First-principles data

[r2SCAN+rVV10] calcium gallium selenide (CaGa₂Se₄) (Cccm, No. 66): me* along a = 0.32 m_0, electron mass parallel to the c-axis = 0.38 m_0, conduction-band effective mass along b = 0.46 m_0
[r2SCAN+rVV10] SnNTe (P21/c): conduction-band effective mass along b = 0.11 m_0, electron mass parallel to the c-axis = 0.13 m_0, electron effective mass perpendicular to the bc plane = 2.4 m_0
[r2SCAN+U] manganese iron fluoride (Mn₂FeF₆) (P4₂/mnm, No. 136): electron mass m* in the basal (ab) plane = 0.54 m_0, electron mass parallel to the c-axis = 0.50 m_0
[r2SCAN+rVV10] calcium mercury chloride (CaHgCl₂) (R-3m, No. 166): electron mass m* in the basal (ab) plane = 0.33 m_0, electron mass parallel to the c-axis = 3.1 m_0
[r2SCAN+rVV10] C₁₂H₁₃ClN₂OS (P-1, No. 2): me* at 2° from a = 7.1 m_0, electron effective mass at 9° from the normal to the ab plane = 18 m_0, electron effective mass me* (10° off the b-axis) = 47 m_0
[r2SCAN+U] strontium nickel rhodium oxide (Sr₂NiRhO₆) (P2₁/c, No. 14): me* at 4° from a = 1.9 m_0, electron effective mass at 4° from the normal to the ab plane = 2.9 m_0
[r2SCAN+rVV10] sodium scandium zirconium selenide (Na₂Sc₂ZrSe₆) (C2/m, No. 12): me* at 3° from a = 0.49 m_0, conduction-band effective mass along b = 0.62 m_0, electron effective mass at 3° from the normal to the ab plane = 1.3 m_0
[r2SCAN+U] barium strontium chromium fluoride (BaSr₂CrF₈) (P-1, No. 2): me* (4° from [1−10]) = 12 m_0, electron effective mass at 6° from the normal to the ab plane = 32 m_0